Computed values

compound, case, functional, remark, energy change of reaction from isolated reactants to adsorbed products [eV]
OH-terminated amorphous HfO2 (6.7 OH nm⁻²), "reaction [C6H4N3]* + Hf(NMe2)4 → NMe2* + [C6H4N3]Hf(NMe2)3* (Hf(NMe2)4 = tetrakis(dimethylamido)hafnium) at a full inhibitor layer of benzotriazole (bound by benzotriazole + OH* → C6H4N3* + H2O; 4.2 per nm²), 1.19 nm² periodic slab model", ωB97M-V//r2SCAN+rVV10, "not checked against measurements; a product has no bond to the surface, and might desorb; one patch of a glass that a learned potential made", -0.64